Calculated properties

Al₃PSb₂ (P3m1) was studied in HSE06, where its formation energy per atom equals -0.36 eV atom⁻¹.
Zr₃TeSe₂ (R32) was studied in r2SCAN, where its formation energy per atom equals -1.34 eV atom⁻¹.
Within LDA, K2PdH2 (I4/mmm) is found to have a m_e* of 0.27 m₀.
Within HSE06, LaFeGa₅ (P4/mmm) (remark: not the ground state; doubtful) is found to have a B_0 of 87 GPa.